[r²SCAN] Os₂SrP₂ (space group I4/mmm), 189Os Mössbauer resonance: Mössbauer quadrupole coupling of osmium = 16.61 mm/s, principal EFG component Vzz at the Os site = 23.3 ×10²¹ V/m², quadrupole asymmetry parameter for osmium = 0.00
[r²SCAN] FeRaO₃ (space group R3m): critical temperature for antiferromagnetic order = 341 K, magnon energy bandwidth = 109 meV, maximum spin-wave velocity = 8.4 km/s, lowest spin-wave speed c_min = 3.5 km/s
[r2SCAN + spin-orbit coupling] GdLiSe₂ (space group R3̄m): magnetocrystalline anisotropy coefficient = 0.14 MJ/m³, magneto-crystalline anisotropy energy E_MCA = 0.085 meV per magnetic atom
[r2SCAN+rVV10 with HSE06 band edges] NaYS₂ (101̄4)/Cu₂ZnSnSe₄ (001) stack: valence band offset (film relative to the substrate) = -1.39 eV, conduction band offset (film relative to the substrate) = 1.07 eV
[r2SCAN + spin-orbit coupling] HfIn₂S₃ (space group P2₁/m) (remark: The undoped crystal's own electrons and holes change the coefficient by 10 μV/K or more up to 10¹⁹ per cm³ at 300 K, up to 10²⁰ at 600 K and up to 10²⁰ at 900 K, and the second set's often at heavier doping and lower temperature too. Those values, of which some even have their sign reversed, hang on the gap, and on giving electrons and holes the same relaxation time. r2SCAN usually makes a gap too narrow. HSE06 gives these bands a gap of 0.11 eV): Seebeck coefficient S of the undoped material at 300 K = -3 μV K⁻¹
[r²SCAN] Sn₄AuPd₃Y₂ (space group P4̄m2): principal EFG component Vzz at the Au site = -3.94 ×10²¹ V/m², quadrupole asymmetry parameter for gold = 0.00, absolute value of the nuclear quadrupole coupling constant of gold = 52.2 MHz, max. NQR freq. (Au) = 26.1 MHz
[r²SCAN] Al₃AgTi₂ (space group R3̄m): Curie point = 238 K, spin-wave stiffness constant D = 716 meV Å², exchange stiffness = 5.5 pJ/m
[r2SCAN+rVV10 with HSE06 band edges] Pm-3m TlBr(110) on P63/mmc InGaO3(11-20) (remark: this method missed its lab check): conduction band offset (film relative to the substrate) = -0.20 eV
[r²SCAN] Na3POS3 (space group Cmc21), at 300 K: lattice thermal conductivity = 1.3 W/(m K), lattice thermal conductivity κl in the absence of isotopic disorder = 1.3 W/(m K), heat-capacity-weighted mean anharmonic linewidth relative to frequency (%) = 5.8
[r2SCAN0] alpha′-V₂NaO₅: formation energy per atom = -2.6 eV/atom
[r²SCAN] Zn₂Ba₂P₂O (space group C2/m): h⁺ polaron eff. mass = 0.95 m_0
[r2SCAN with HSE06 band edges] Mg2CdZnO4 (space group I-42m), V on Mg's site, in the growth that favours it most (remark: further charges may be stable): defect formation energy E^f for a mid-gap Fermi level = -1.01 eV
[r²SCAN] Au₂Sr₈P (space group P1̄): plasma energy = 1.43 eV, root mean square (RMS) electron velocity on the Fermi surface = 2.53 ×10⁵ m/s, bulk resistivity × electron mean free path = 65.4 ×10⁻¹⁶ Ω m², lowest plasma frequency ωp = 0.96 eV, ωp,max = 1.80 eV, figure of merit ρλ along the optimal transport axis = 44.5 ×10⁻¹⁶ Ω m²
[r²SCAN] Ca5Sn2Bi (space group I4/mcm): magnetic moment per atom = 0.0 μB per atom
[r²SCAN] RhHgNaF₆ (space group P3̄1c): absolute value of the nuclear quadrupole coupling constant of mercury = 41.8 MHz, max. NQR freq. (Hg) = 20.9 MHz
[r2SCAN + spin-orbit coupling] 4H-SiC, hole transport: absolute Seebeck coefficient S(T = 900 K) at doping level N = 1e+18 cm⁻³ = 745 μV K⁻¹